Calculated properties

Within HSE06 on r2SCAN geometries, an In atom (with a share of the trapped electrons; neighbours O at 2.17, 2.28 and 2.34 Å; nearest metal In at 2.97 Å; 3.02 Å from the defect) at interstitial H (charge -1; as a hydroxyl; nearest metals Ga at 2.5 Å, Ga at 2.5 Å, Ga at 2.8 Å, Ga at 2.9 Å and In at 3.0 Å) in am-InGaZnO4 (remark: such values missed their lab check, which had only other elements; a learned potential made the glass; metals trap two of the electrons, and in HSE06 such forms are almost never as stable as charge +1; includes a lasting rearrangement of the glass) is found to have a quadrupole coupling constant C_Q of ¹¹⁵In of -357 MHz and a quadrupole asymmetry parameter η of 0.61.